DFT results

We ran hybrid DFT (HSE06) on Mo2Ru4RhAl (R-3m) and found that its theoretical energy gap is 0.0 eV.

When SnSiSe3 (P2_1/c) is calculated with r²SCAN+rVV10, the E_form is -0.5 eV/atom.

We ran SevenNet-0+D3(BJ) (machine-learned potential) on ThCdNAs (R-3m) (+1.5% uniaxial strain along [11-20]) and found that its V/N is 21 Å^3/atom.

When Cs2GeCl5Br (I4mm) is calculated with PBEsol+D3, the m_e* is 0.46 m_e.

When TiSi2C3 (P3m1) is calculated with TM (remark: doubtful), the m_e* is 0.85 m_e.

When Sn3GeSe4 (Cm) is calculated with DFT (LDA), the theoretical energy gap is 0.7 eV.

We ran G0W0+BSE on Na2MoF5 (P4/mmm) (remark: not the ground state) and found that its binding energy of the lowest Q = 0 exciton is 3.709 eV.

When InAlN2 (P3m1) (at 4 GPa) is calculated with DFT (r2SCAN), the V/N is 13 Å^3/atom.

When RbAu3S2 (P-3m1) is calculated with PBEsol+D3(BJ) (remark: doubtful: it relaxed to a cell whose proportions differ from the given one's by over 8%), the hole conductivity effective mass (directional harmonic mean) is 0.308 m_e.

We ran DFT (PBEsol) on CsIn4Br5 (I4/m) (on the lattice of CsIn4I5) and found that its wavenumber of the lowest-lying optical phonon at the Brillouin zone centre (negative if imaginary) is -37.60 cm⁻¹, its average electronic part of the relative permittivity is 4.256 and its directionally averaged long-wavelength refractive index is 2.063.

We ran DFT (r2SCAN) on CuSnAsTe (R3m) and found that its wavenumber of the lowest-lying optical phonon at the Brillouin zone centre (negative if imaginary) is 41.09 cm⁻¹.

When Pd2Se2IBr3 (Pm) is calculated with DFT (r2SCAN) (remark: doubtful: it includes the strain energy of another functional's geometry), the E_form is -0.4 eV/atom.

We ran DFT (LDA) on LaAgIn5 (P4/mmm) and found that its density of states within about 0.2 eV of the Fermi energy is 0.445 states/eV per atom.

When V8Au (I4/mmm) (-2% biaxial strain in the (001) plane) is calculated with DFT (PBEsol) (remark: without LO-TO splitting), the maximum zone-center phonon frequency (no LO-TO splitting) is 350 cm⁻¹.

We ran DFT (r2SCAN) on Ga6AlSb7 (R3m) and found that its theoretical energy gap is 0.5 eV.

We ran DFT (r2SCAN) on cubic Hf3N4 (I-43d) and found that its cell parameter a is 6.708 angstrom, its theoretical density is 13.02 g cm⁻³ and its average nearest-neighbor distance ⟨d_NN⟩ is 2.194 angstrom. Experimentally, it has a = 6.701 Å (Th3P4 type) and a density of 13.06 g/cm³ (cubic (c-Hf3N4)).